Q: What does one-shot HSE06 on r2SCAN+rVV10 orbitals and geometries give for an isolated slab with 6 metal-atom layers built from bulk P21/c ZrO2 in the (-111) orientation (no surface passivation, Nd incorporated on Zr sites of the uppermost cation layer, 2 per 44 Å² cell along with 1 oxygen vacancy) (remark: not checked against measurements)?
A: The ΔE_sol for host + hexagonal Nd2O3 → Nd-doped host + monoclinic ZrO2 is -0.526 eV per Nd.